Calculated properties

compound & space group & lab value & method & result \\
\hline
α-rhombohedral elemental boron & - & B (β-rhombohedral, R-3m): hole mass = 1.8 m_e & r²SCAN & me* (DOS) 3.0 mₑ; Nc at room temperature 1.3e+20 cm⁻³; energy difference between the first and second conduction bands 0.98 eV; hole eff. mass 0.28 mₑ; density of states effective mass of holes 0.43 mₑ; effective valence band density of states (300 K) 7.1e+18 cm⁻³ \\
BaCo4InO7 & P1 & - & r²SCAN+U & me* (DOS) 6.2 mₑ; Nc at room temperature 3.8e+20 cm⁻³; energy offset of the next same-spin conduction band 0.50 eV; exchange splitting between the conduction band minima of the two spin channels 0.05 eV; hole eff. mass 4.5 mₑ; density of states effective mass of holes 3.0 mₑ \\
TiH2I3 & P63/mmc, No. 194 & - & r²SCAN+U+rVV10 & me* (DOS) 7.9 mₑ; Nc at room temperature 5.6e+20 cm⁻³; energy offset of the next same-spin conduction band 0.00 eV; hole eff. mass 3.1 mₑ; density of states effective mass of holes 4.7 mₑ; effective valence band density of states (300 K) 2.5e+20 cm⁻³ \\
LiBaGdO3 & Cmcm, No. 63 & - & r²SCAN & me* (DOS) 0.67 mₑ; Nc at room temperature 1.4e+19 cm⁻³; energy offset of the next same-spin conduction band 0.69 eV; hole eff. mass 3.2 mₑ; density of states effective mass of holes 5.5 mₑ; effective valence band density of states (300 K) 3.2e+20 cm⁻³ \\
Pb3(SeO3)2I2 & C2/c, No. 15 & - & r²SCAN & me* (DOS) 0.55 mₑ; Nc at room temperature 1e+19 cm⁻³; energy difference between the first and second conduction bands 0.21 eV; hole eff. mass 2.0 mₑ; density of states effective mass of holes 4.6 mₑ; effective valence band density of states (300 K) 2.5e+20 cm⁻³ \\
C26H30N8NiS4 & P-1 & - & r²SCAN+rVV10 & me* (DOS) 19 mₑ; Nc at room temperature 2.1e+21 cm⁻³; energy difference between the first and second conduction bands 0.18 eV; density of states effective mass of holes 15 mₑ; effective valence band density of states (300 K) 1.4e+21 cm⁻³; ΔE(VB1–VB2) 0.80 eV \\
K2MoCl4F2 & P-1, No. 2 & - & r²SCAN+U & me* (DOS) 9.2 mₑ; Nc at room temperature 7e+20 cm⁻³; energy offset of the next same-spin conduction band 1.10 eV; hole eff. mass 26 mₑ; density of states effective mass of holes 13 mₑ; effective valence band density of states (300 K) 1.2e+21 cm⁻³ \\
Ba6P2NF3 & C2/m, No. 12 & - & r²SCAN+rVV10 & me* (DOS) 0.85 mₑ; Nc at room temperature 2e+19 cm⁻³; energy difference between the first and second conduction bands 0.53 eV; hole eff. mass 3.7 mₑ; density of states effective mass of holes 6.4 mₑ; effective valence band density of states (300 K) 4.1e+20 cm⁻³ \\
Ba2In(OH)7 & C2/c & - & r²SCAN & me* (DOS) 0.44 mₑ; Nc at room temperature 7.3e+18 cm⁻³; energy difference between the first and second conduction bands 1.56 eV; hole eff. mass 9.5 mₑ; density of states effective mass of holes 11 mₑ; effective valence band density of states (300 K) 9.4e+20 cm⁻³ \\
RbAuThSe3 & Cmcm, No. 63 & - & r²SCAN+rVV10 & me* (DOS) 0.35 mₑ; Nc at room temperature 5.1e+18 cm⁻³; energy difference between the first and second conduction bands 0.26 eV; hole eff. mass 0.85 mₑ; density of states effective mass of holes 1.7 mₑ; effective valence band density of states (300 K) 5.6e+19 cm⁻³ \\
C20H16N14Ni & P-1, No. 2 & - & r²SCAN+rVV10 & me* (DOS) 7.2 mₑ; Nc at room temperature 4.8e+20 cm⁻³; energy offset of the next same-spin conduction band 0.12 eV; exchange splitting between the conduction band minima of the two spin channels 0.04 eV; density of states effective mass of holes 12 mₑ; effective valence band density of states (300 K) 1e+21 cm⁻³ \\
Cs2SeBr2F4 & I4/mmm, No. 139 & - & r²SCAN+rVV10 & me* (DOS) 6.0 mₑ; Nc at room temperature 3.7e+20 cm⁻³; energy difference between the first and second conduction bands 2.27 eV; hole eff. mass 0.39 mₑ; density of states effective mass of holes 8.2 mₑ; effective valence band density of states (300 K) 5.9e+20 cm⁻³ \\
Ca9B2C4Cl8 & Cmcm, No. 63 & - & r²SCAN & me* (DOS) 0.84 mₑ; Nc at room temperature 1.9e+19 cm⁻³; energy difference between the first and second conduction bands 0.20 eV; hole eff. mass 7.5 mₑ; density of states effective mass of holes 8.4 mₑ; effective valence band density of states (300 K) 6.1e+20 cm⁻³ \\
RbPuSnCl6 & P312, No. 149 & - & r²SCAN+rVV10 & me* (DOS) 24 mₑ; Nc at room temperature 2.9e+21 cm⁻³; energy offset of the next same-spin conduction band 0.00 eV; exchange splitting between the conduction band minima of the two spin channels 1.64 eV; density of states effective mass of holes 23 mₑ; effective valence band density of states (300 K) 2.7e+21 cm⁻³ \\
Ca3Co(CN)3 & P63/m, No. 176 & - & r²SCAN & me* (DOS) 0.93 mₑ; Nc at room temperature 2.2e+19 cm⁻³; energy difference between the first and second conduction bands 0.66 eV; hole eff. mass 4.0 mₑ; density of states effective mass of holes 13 mₑ; effective valence band density of states (300 K) 1.1e+21 cm⁻³ \\
Cu2PtBr6 & R-3, No. 148 & - & r²SCAN+rVV10 & me* (DOS) 4.2 mₑ; Nc at room temperature 2.1e+20 cm⁻³; energy difference between the first and second conduction bands 0.19 eV; hole eff. mass 3.1 mₑ; density of states effective mass of holes 8.6 mₑ; effective valence band density of states (300 K) 6.3e+20 cm⁻³ \\